Simulation summary

| Crystal | Functional | Remark | Electronic reaction energy [eV] | Reaction free energy with each gas at 1 bar (200 °C) [eV] | Reaction free energy with each gas at 1 bar (300 °C) [eV] | Reaction free energy with each gas at 1 bar (400 °C) [eV] |
|---|---|---|---|---|---|---|
| the reaction Mo(N(CH3)2)4(g) + 3 BH3(g) → Mo(s) + 3 BH2N(CH3)2(g) + HN(CH3)2(g) + H2(g) | rev-vdW-DF2 | this method missed its lab check, putting depositions too far uphill | -6.68 | -6.98 | -7.09 | -7.19 |